Simulation summary

crystal & symmetry & case & method & remark & electron affinity [eV] \\
\hline
Cd$_2$ZnSe$_3$ & - & film, in (110) orientation,, t$_{film}$ ≈ 8 Å, surface ∥ parent {21-30}_hex, Te replacing the outermost Se & r²SCAN & - & 3.8 \\
Ba$_4$SiCl$_4$(110) & C2/m, monoclinic & 13.2 Å thin film & r2SCAN+D3(BJ)-ATM & - & 1.9 \\
ordered PtS$_{0.5}$Se$_{1.5}$ & - & two-dimensional crystal & r2SCAN+rVV10 & doubtful & 4.6 \\
copper indium sulfide & - & film, in (010) orientation,, thickness ≈ 8 Å, indices referred to the ordered cell, O substituted for the outermost S & GGA-PBEsol & - & 4.4 \\
AgGeSiP$_3$(010) & Cm, monoclinic & 3.8 Å thin film & r²SCAN & - & 4.4 \\
YAgS$_2$(11$\bar{2}$0) & P3m1, trigonal & 6.0 Å thin film & vdW-DF3-opt1 & - & 3.2 \\
Pb5Se4Te & Immm & (001) surface, 10.9 Å film & r²SCAN & - & 4.4 \\
Ba$_2$OsH$_6$(111) & Fm$\bar{3}$m, cubic & 13.8 Å thin film & vdW-DF2 & doubtful: the pseudopotential, basis or grid may have caused an error & 0.6 \\
CaSnS2 & P4/nmm & (100) surface, 8.1 Å film & HSE & - & 3.1 \\
K$_2$TiF$_5$(100) & Immm, orthorhombic & 9.9 Å thin film & HSE & - & 1.0 \\
Zn$_3$S$_2$Te(11$\bar{2}$0) & P3m1, trigonal & 4.0 Å thin film & HISS & - & 2.7 \\
SnTeS$_4$ & - & neutral Te vacancy (V$_\text{Te}$) in a sheet, periodic cell with 36 atoms & HISS+SOC & - & 6.4 \\
FrLuS$_2$(11$\bar{2}$0) & R$\bar{3}$m, rhombohedral & 6.0 Å thin film & HSE & - & 1.8 \\
SrMgSn & Pnma & (010) surface, 7.3 Å film & r²SCAN & - & 3.5 \\
GaAl4AsSb4 & Imm2 & (100) surface, 8.6 Å film & HSEsol & - & 4.0 \\
BaSbO$_2$Cl(100) & Cmcm, orthorhombic & 11.6 Å thin film & EV93 & - & 2.9 \\
arsenic dioxide & - & two-dimensional crystal & GGA-PBEsol & - & 5.2 \\
BaZrN2 & P4/nmm & (100) surface, 8.3 Å film & LDA & - & 1.6 \\
WSTe & - & neutral Te vacancy (V$_\text{Te}$) in a sheet, periodic cell with 48 atoms & GGA-PBEsol & doubtful & 4.8 \\
In3NP2 & Cmc21 & (110) surface, 11.5 Å film & r2SCAN+D3(BJ)+SOC & - & 4.3 \\
GaAl$_4$PAs$_4$(100) & Imm2, orthorhombic & 8.0 Å thin film & TASK & - & 3.7 \\
TaO$_2$I & Cmcm, orthorhombic & two-dimensional crystal, 1L & HSE12s & - & 4.7 \\
Sc$_2$STe$_2$ & Cm, monoclinic & two-dimensional crystal, 1L & r2SCAN+D3(BJ) & doubtful & 4.9 \\
Rb$_2$TeCl$_2$Br$_4$(101) & I4/m, tetragonal & 6.1 Å thin film & HSE & - & 3.4 \\
ordered Hg$_{0.5}$Zn$_{0.5}$Se(100) & Pna2$_1$, orthorhombic & 14.3 Å thin film & GGA-PBEsol & - & 4.8 \\
aluminum thiophosphate & C2/m, monoclinic & two-dimensional crystal, 2-layer-thick film & LDA & - & 4.2 \\
lead sesquioxide(001) & Pnma, orthorhombic & 5.9 Å thin film & GGA-PBEsol & - & 4.0 \\
KMg2Cd2As3 & R-3m & (11-20) surface, 8.8 Å film & HSE & - & 3.2 \\
thallium triiodide(010) & Pnma, orthorhombic & 15.5 Å thin film & SOGGA & - & 4.3 \\
Ga$_2$AlSb$_3$(10$\bar{1}$0) & P6$_3$mc, hexagonal & 11.2 Å thin film & GGA-PBEsol & - & 4.2 \\
CuBiO2 & C2/m & (010) surface, 5.4 Å film & HISS & - & 3.0 \\
Tl$_2$Cu$_2$HfS$_4$(010) & C2/m, monoclinic & 5.6 Å thin film & LDA & - & 3.7 \\